[r2SCAN+rVV10] freestanding (0001)-oriented film of wurtzite GaN (P63mc, 10 cation layers thick), 2×2 cell, with 3 × (OH⁻ added on the positive face and H⁺ added on the negative face) per 35 Å² cell (remark: not checked against measurements): surface stress along the cell's 6.37 Å edge (positive if tensile) = 1.54 N/m, surface stress perpendicular to the cell's 6.37 Å edge (positive if tensile) = 1.83 N/m, magnitude of the shear surface stress along the cell's 6.37 Å edge = 0.24 N/m